Calculated properties

crystal	symmetry	case	functional	remark	result
hexagonal gallium nitride	-	H-Li pair (H_i–Li_Ga), in its lowest form at each charge	HSE	not checked against measurements	minimum eigenvalue of the elastic dipole tensor P(q = +1), electron chemical potential at the VBM (positive for a defect that expands the host) 7.1 eV; middle eigenvalue of the elastic dipole tensor, charge state +1, EF at the valence band maximum (positive for lattice expansion) 8.0 eV; largest elastic dipole eigenvalue at charge +1, Fermi energy at the valence-band maximum (positive if the lattice expands) 8.6 eV
HfZrO4	Pc	F on O's site next to Ta on Hf's site, an ordered alloy, in its lowest form at each charge	HSE	not checked against measurements	minimum eigenvalue of the elastic dipole tensor P(q = -2), electron chemical potential at the VBM (positive for a defect that expands the host) -6.3 eV; middle eigenvalue of the elastic dipole tensor, charge state -2, EF at the valence band maximum (positive for lattice expansion) 6.3 eV; largest elastic dipole eigenvalue at charge -2, Fermi energy at the valence-band maximum (positive if the lattice expands) 16.3 eV